formula; case; functional; remark; result
adsorbed Al(C2H5)3 on the Al-terminated (001) surface of θ-CuAl2 with a hexafluoroacetylacetonate (hfac) precoverage of 1.1 per nm²; 1.83 nm² cell, hfac: hexafluoroacetylacetonate; rev-vdW-DF2; the surface itself rearranges; "shortest bond from adsorbate Al to surface Al 2.72 Å; shortest bond from adsorbate C to surface Al 2.23 Å; longest Al-C bond length within the adsorbate 2.17 Å; longest C-C bond length within the adsorbate 1.54 Å"
Nb-substituted perovskite KTaO3 (2 Nb on Ta sites per 8 formula units); one stress-free quasi-random supercell, space group: P4mm, pseudocubic axes: a ≤ b ≤ c, single domain, temperature: 0 K, strain: fixed; LDA; "the same calculation in r2SCAN+rVV10 missed its lab check; a very soft mode makes the permittivity uncertain along one axis; functionals disagree over twofold along one direction; functionals disagree on how polar it is; the cell is polar, so this may be a frozen ferroelectric's response; the soft mode is very sensitive to the pseudopotentials"; "mean static permittivity 510; static permittivity along a 700; static permittivity along b 700; static permittivity along c 144"
α-cristobalite SiO2(101) with a single-silanol density of 4.9 nm⁻²; "reaction La-O-H* + Zr(NMe2)4 → La-O-Zr(NMe2)3* + HNMe2 (next cycle's ligand exchange; following O-H* + LaCp3 → O-La(C5H5)2* + CpH and then O-La(C5H5)2* + H2O → O-La(C5H5)(OH)* + CpH and then O-La(C5H5)(OH)* + H2O → O-La(OH)2* + CpH; the grafted La is bonded to two O and two OH of the surface), cell area 1.63 nm²"; RPBE//r2SCAN+rVV10; "r2SCAN+rVV10 missed its lab check on barriers; a barrierless path may exist; a lower path may exist; other bonds change too; the starting surface has a lower form"; activation barrier (from the adsorbed state) 0.55 eV
amorphous In-Ga-Zn oxide (In:Ga:Zn = 3:1:1); "O atom (bonded to 2 In and 1 Zn; 3.23 Å from the defect) at an O vacancy holding one H (charge +1; as H on metal; the missing O was bonded to 2 In and 1 Ga; nearest metals Ga at 1.8 Å, In at 2.1 Å, In at 2.6 Å, In at 3.2 Å and In at 3.7 Å)"; HSE06 on r2SCAN geometries; "such values missed their lab check; a learned potential made the glass; the sign means little, as η is near 1"; quadrupole coupling C_Q of ¹⁷O 5.43 MHz